{"formula": "Cl₉RbW₃", "sg": "P3̄", "xc": "r2SCAN+U", "shear modulus [GPa]": 7.5, "Young's modulus [GPa]": 17.4, "Poisson's ratio": 0.16, "density [g/cm³]": 4.67, "incompressibility K [GPa]": 8.5, "universal anisotropy index A^U": 0.63}